formula, system, theory, remark, result
0.5 ML O(3-fold hollow)/Mo(110)-(2×1), "surface Mo atom (bonded to O and 10 Mo, and to C and Zn of the adsorbate; 1.0 Å below the adsorbate-free surface's top heavy atom) beside intact adsorbed ZnEt2, 0.89 nm⁻² coverage", r²SCAN ΔSCF on r²SCAN+rVV10 geometries, "its lab check passed, but had no case like this; at best metastable, as a reacted form is lower", binding energy E_b of the molybdenum 3d5/2 level with respect to the Fermi energy after calibration to one experimental line 228.19 eV; Mo 3d5/2 core-level shift with respect to the substrate line 0.29 eV; Mo 3d5/2 BE shift from the substrate line (initial-state part only) 0.46 eV; final-state component of the Mo 3d5/2 CLS (referenced to the substrate line) -0.17 eV
pristine W(110), "Mo atom (in C5MoO5; bonded to 5 C, and to 4 W of the surface) of reacted Mo(CO)6 (split into C5MoO5 (on W) and CO (on W)), 0.88 nm⁻² coverage", r²SCAN ΔSCF on r²SCAN+rVV10 geometries, "its lab check passed, but had no case like this; its calibration, in a metal, may not carry over; other products may be lower; less sure for a transition metal in a compound", binding energy E_b of the molybdenum 3d5/2 level with respect to the Fermi energy after calibration to one experimental line 227.70 eV